Simulation summary

DFT (PBEsol) gives GeSb₂SeTe₃ [R3m] (ε_[0001] = +2.4%, uniaxial) an average lateral strain of -0.650 %.

DFT-LDA gives ordered Al₀.₅In₀.₅GaS₃ [R3] (ε_[11-20] = -1.5%, uniaxial) an average lateral strain of 0.506 %.

DFT (PBE) predicts that Ta₃AlC₂ MAX phase (ε_[1-100] = -2%, uniaxial) has an average lateral strain of 0.463 %.

DFT (PBE) predicts that TaNbC [P3m1] (ε_[0001] = -1.5%, uniaxial) has an average lateral strain of 0.340 %.

DFT (PBEsol) predicts that rutile-type calcium bromide (ε_[110] = -1%, uniaxial) has an average lateral strain of 0.210 %.

DFT (PBEsol) gives ordered Na₀.₅Li₀.₅CuSe [P4mm] (ε_[001] = +1.5%, uniaxial) an average lateral strain of -0.328 %.

DFT (PBEsol) gives Cd3MgSe3Te [P3m1] (+1% uniaxial strain along [11-20]) an average lateral strain of -0.362 %.

DFT (PBE) predicts that ordered Zr₀.₅Ti₀.₅N [R-3m] (ε_[11-20] = -2.4%, uniaxial) has an average lateral strain of 0.618 %.

DFT-LDA predicts that IGZO (InGaZnO₄) [R3m] (ε_[0001] = -1.5%, uniaxial) has an average lateral strain of 0.501 %.

DFT (PBE) gives ZrMoC₂ [R-3m] (ε_[0001] = -2.4%, uniaxial) an average lateral strain of 0.614 %.

DFT (PBEsol) predicts that layered LiTiO₂ (ε_[1-100] = +1.6%, uniaxial) has an average lateral strain of -0.333 %.

DFT (PBEsol) gives Ba₄ScSbTa₂O₁₂ [P4/mmm] (ε_[110] = +1%, uniaxial) an average lateral strain of -0.233 %.

DFT (PBE) gives NbNO [I41md] (-1% uniaxial strain along [110]) an average lateral strain of 0.421 %.

DFT (PBEsol) gives Sc₆CoTe₂ [P-62m] (ε_[0001] = -1.5%, uniaxial) an average lateral strain of 0.393 %.

DFT (PBEsol) gives lutetium sulfide (Lu₂S₃) [R-3c] (ε_[11-20] = +1%, uniaxial) an average lateral strain of -0.364 %.

DFT-LDA gives ordered Ga₀.₅Al₀.₅N [P3m1] (ε_[11-20] = -1.5%, uniaxial) an average lateral strain of 0.369 %.

r2SCAN meta-GGA gives ordered RuGe₀.₂₅Si₀.₇₅ [R3] (ε_[0001] = +2.4%, uniaxial) an average lateral strain of -0.530 %.

DFT (PBEsol) gives tetragonal Ruddlesden-Popper Sr₃Hf₂O₇ [I4/mmm] (ε_[110] = +1%, uniaxial) an average lateral strain of -0.280 %.

DFT (PBEsol) gives Hf2NbO6 [P-3m1] (-1.5% uniaxial strain along [1-100]) an average lateral strain of 0.602 %.

DFT (PBEsol) gives ordered K₀.₅Li₀.₅TaO₃ [R3] (ε_[0001] = +1%, uniaxial) an average lateral strain of -0.187 %.

DFT (PBEsol) predicts that WTiAl₁₀ [P312] (ε_[0001] = -3%, uniaxial) has an average lateral strain of 0.856 %.

DFT (PBEsol) predicts that Pb₃S₂Se [P-3m1] (ε_[0001] = +0.75%, uniaxial) has an average lateral strain of -0.259 %.

DFT (PBE) gives MnFe₂PdNi₈ [P4mm] (ε_[001] = -0.75%, uniaxial) an average lateral strain of 0.279 %.

DFT (PBE) gives BaCrSb2 [I4/mmm] (-1.5% uniaxial strain along [001]) an average lateral strain of 0.603 %.

PBE+D3(BJ) gives In2Ga2SSe3 [P3m1] (-1% uniaxial strain along [11-20]) an average lateral strain of 0.230 %.

r2SCAN meta-GGA predicts that O3-NaCoO2 [R-3m] (+2.4% uniaxial strain along [1-100]) has an average lateral strain of -0.547 %.

DFT (PBEsol) predicts that Li₂Co₃TaO₈ [R-3m] (ε_[0001] = -1%, uniaxial) has an average lateral strain of 0.252 %.

DFT (PBE) gives Fe₅CoSe₆ [P-3m1] (ε_[11-20] = +1.5%, uniaxial) an average lateral strain of -0.434 %.

PBE+D3(BJ) gives MoPtS4 [P-3m1] (-2% uniaxial strain along [0001]) an average lateral strain of 0.203 %.

DFT (PBEsol) predicts that dimolybdenum nitride (Mo₂N) [R-3m] (ε_[0001] = +1.5%, uniaxial) has an average lateral strain of -0.465 %.

DFT (PBE) predicts that β-quartz silica (ε_[0001] = +1%, uniaxial) has an average lateral strain of -0.409 %.

DFT (PBE) predicts that LaMnFeGe₂ [I-4m2] (ε_[110] = +1.5%, uniaxial) (remark: doubtful) has an average lateral strain of -0.300 %.